Simulation summary

* Pd<sub>3</sub>P(010) (Pnma), 7.4 Å film: PW91 WF 4.75 eV
* NaBiS<sub>2</sub>(010) (Fdd2), 8.8 Å film: PBE+D3(BJ) E<sub>vac</sub> − E<sub>VBM</sub> 5.00 eV
* Ga3AlSb4 (Cm), (010) surface, 6.5 Å film: DFT (PBEsol) surface energy per unit area 0.60 J m⁻²
* LiGaSe<sub>2</sub> (R3m), neutral Va<sub>Ga</sub> center, 28-atom cell, from the pure elements: MACE-MPA-0 (machine-learned potential) E<sub>form</sub> 2.95 eV
* TiSnSi2O8 (Pm): PBE+U theoretical electronic band gap 1.84 eV
* MoP(11-20) (P-6m2), 9.7 Å film: DFT (PBEsol) WF 4.62 eV
* Zr<sub>4</sub>PtPd<sub>3</sub>Si<sub>3</sub>Ge (Pm): PET-OMat-S (machine-learned potential) mean atomic volume 16.8 Å^3/atom
* Al4Sb3As (P-43m): HSE06 hybrid DFT theoretical electronic band gap 1.36 eV
* matlockite-type BaFI (P4/nmm): DFT (PBEsol) E<sub>f</sub> -3.02 eV/atom
* InGaSb<sub>2</sub> (P3m1): r2SCAN meta-GGA lowest zone-center optical phonon frequency (negative if imaginary) 35.14 1/cm
* PtNiSi(100) (I-4m2), 9.7 Å film: DFT (PBE) WF 5.02 eV
* HfZr<sub>2</sub>TiSi<sub>4</sub> (Pm), Na<sub>Zr</sub> center (site 1 of 2), 1 in 8: r2SCAN meta-GGA DOS near E<sub>F</sub> (about ±0.4 eV) 0.363 states/eV per atom
* WSSe, neutral Va<sub>Se</sub> center (site 3 of 3) in a sheet, 27-atom cell: HSE06@PBE theoretical largest gap near E<sub>F</sub> 1.678 eV, theoretical electronic gap between occupied and empty levels 1.678 eV
* Ti, (10-10) slab, about 14 Å thick, with Mo for the outermost Ti: DFT (PBEsol) WF 4.36 eV
* Ti<sub>5</sub>C<sub>2</sub>N<sub>3</sub> (R-3m): DFT (PBEsol) lattice parameter along the a axis 2.998 Å, unit cell dimension c 36.76 Å
* CdMnCl<sub>4</sub>, 2D form: HSE06 hybrid DFT magnetic moment per atom 0.83 Bohr magnetons per atom
* Sb<sub>4</sub>SeTe<sub>5</sub> (P2/m): r2SCAN+D3(BJ) lattice parameter along the a axis 7.328 Å, lattice parameter b 4.233 Å, unit cell dimension c 10.54 Å, calculated density 6.278 g/cm3, mean distance to the closest neighbouring atom 2.997 Å, angle β between the conventional lattice vectors a and c 103.2 °
* LiRhAl2 (Fm-3m), (110) surface, 8.5 Å film: DFT (PBEsol) DOS near E<sub>F</sub> (about ±0.2 eV) 0.439 states/eV per atom
* Nb2Se3Te (P3m1), Bi substituting for Se (site 3 of 3), 16.7% Bi: PBE+D3(BJ) lattice parameter along the a axis 3.460 Å, unit cell dimension c 12.87 Å, average nearest-neighbor distance at the 3-coordinate dopant site 3.074 Å, atomic volume change ΔΩ/Ω<sub>0</sub> 2.517 %
* Sr<sub>2</sub>H<sub>3</sub>I (P-3m1), neutral Va<sub>H</sub> center (12-fold site), 24-atom cell: DFT (PBE) (remark: doubtful: the moment doesn't fit the electron count, so bands are partly filled on this k-mesh) net spin magnetic moment per cell 0.852 μB, maximum local spin moment 0.026 μB
* InTe (I4/mcm), (101) surface, 8.1 Å film: DFT (PBEsol) surface energy per unit area 0.43 J m⁻²
* AlSi2TaO8 (I-4m2): DFT-LDA lattice parameter along the a axis 6.219 Å, unit cell dimension c 5.932 Å, calculated density 5.676 g/cm3, mean distance to the closest neighbouring atom 1.677 Å, mean Si–neighbor distance (4 nearest neighbors) 1.622 Å
* Si<sub>5</sub>Ge<sub>4</sub>Sn (R3m), Sb<sub>Ge</sub> center (next to 4 Si), 25% Sb: DFT (PBEsol) DOS near E<sub>F</sub> (about ±0.4 eV) 0.350 states/eV per atom
* alpha-MoSi2 (I4/mmm): DFT-LDA lattice parameter along the a axis 3.176 Å, unit cell dimension c 7.782 Å, calculated density 6.436 g/cm3, mean distance to the closest neighbouring atom 2.572 Å, minimum nearest-neighbour distance 2.566 Å; vs expt.: a = 3.206, c = 7.848 Å (tetragonal), density = 6260 kg/m³ (C11b)
* VCoSi(110) (F-43m), 3.8 Å film: DFT (PBEsol) (remark: doubtful: it includes the strain energy of another functional's geometry) surface energy per unit area 2.80 J m⁻²
* Li<sub>2</sub>CSe<sub>3</sub> (P6<sub>3</sub>/mcm): r2SCAN meta-GGA lattice parameter along the a axis 6.151 Å, unit cell dimension c 6.903 Å
* IrNiGe<sub>2</sub>(100) (Pmn2<sub>1</sub>), 5.4 Å film: r2SCAN meta-GGA theoretical electronic band gap 0.00 eV
* Hf<sub>5</sub>Al<sub>2</sub>C<sub>3</sub> (R-3m), Nb<sub>Hf</sub> center (site 3 of 3), 20% Nb: DFT (PBEsol) lattice parameter along the a axis 3.220 Å, unit cell dimension c 50.40 Å, average nearest-neighbor distance at the 3-coordinate dopant site 2.208 Å, atomic volume change ΔΩ/Ω<sub>0</sub> -2.688 %
* Ge<sub>3</sub>Si (P3m1), P<sub>Ge</sub> center (site 5 of 9), 1 in 27: DFT (PBEsol) theoretical electronic gap between occupied and empty levels 0.000 eV
* WN (P6<sub>3</sub>mc): DFT (PBEsol) lattice parameter along the a axis 2.887 Å, unit cell dimension c 6.401 Å, calculated density 14.22 g/cm3, mean distance to the closest neighbouring atom 1.987 Å, minimum nearest-neighbour distance 1.987 Å; vs expt.: WN (phase not stated): density = 15940 kg/m³
* SiO<sub>2</sub>(100) (Pna2<sub>1</sub>), 10.3 Å film: LAK theoretical electronic band gap 2.65 eV; vs expt.: bulk SiO2 (quartz, P3121): band gap = 9.0 eV (approximate)
* MgBe<sub>2</sub>As<sub>2</sub> (P-3m1), neutral Be<sub>Mg</sub> center, 45-atom cell, from the pure elements: DFT (PBEsol) E<sub>form</sub> 1.88 eV